crystal & space group & theory & resistivity times mean free path along worst axis [×10⁻¹⁶ Ω m²] \\
\hline
Y2Rh2Cu15 & R-3m, #166 & r2SCAN & 18.0 \\